First-principles data

* Hf₂TiN₂ (space group C2/m): SCAN electronic density of states near the Fermi level (within about 0.4 eV) 0.406 states/eV per atom
* La₂FePdO₆(112̄0) surface (space group R3̄), film thickness 5.6 Å: PBEsol (remark: not the ground state) CBM depth below vacuum 4.75 eV
* CaMg₃Nb₂N₆ (space group P1): HSE06 CBM effective mass 0.61 m_e
* Rh₅CuAl₆(001) surface (space group Immm), film thickness 12.8 Å: PBEsol electronic density of states near the Fermi level (within about 0.2 eV) 0.375 states/eV per atom
* Fr2SnI4, (100) film, about 12 Å thick (on the ordered crystal's own axes), with Cl for the outermost I: HSE06 CBM depth below vacuum 2.75 eV
* Rb₂MnHgCl₆ (space group R3̄): r2SCAN (remark: not the ground state; doubtful) hole conductivity effective mass (directional harmonic mean) 0.631 m_e
* In3PAsSb (space group Pm): TM theoretical energy separation between the highest filled and lowest empty states 0.000 eV
* BiScTe₃ (space group R3m): r²SCAN+D3(BJ) theoretical smallest direct gap 0.603 eV
* corundum-type In2O3 (space group R-3c): PBEsol+D3 theoretical energy gap 1.11 eV; vs measured: optical gap 3.7 eV (corundum (α))
* ordered In₀.₂Ga₀.₄Al₀.₄P (space group Cm): PBEsol (remark: without LO-TO splitting) highest optical phonon frequency at Γ 439 cm⁻¹
* CaLa₂Ni₄Ga₂(110) surface (space group C2/m), film thickness 7.6 Å: HSE06 (remark: doubtful: it includes the strain energy of another functional's geometry) surface energy σ 1.22 J m-2
* EuZn₂Si₂ (space group Fmmm): PBEsol compression modulus 81 GPa
* Ta₂MoMn (space group P4/mmm), Zr incorporated on the Ta sublattice, sublattice concentration 1/16: PBEsol electronic density of states near the Fermi level (within about 0.4 eV) 0.664 states/eV per atom
* ordered YTe₀.₂₅S₀.₇₅ (space group Cmmm): PBEsol electronic density of states near the Fermi level (within about 0.4 eV) 0.386 states/eV per atom
* W₂IrRh(100) surface (space group I4/mmm), film thickness 7.7 Å: r²SCAN+D3(BJ) work function Φ 4.77 eV
* Cd₂OTe(110) surface (space group I4̄2d), film thickness 8.2 Å: TM CBM depth below vacuum 4.50 eV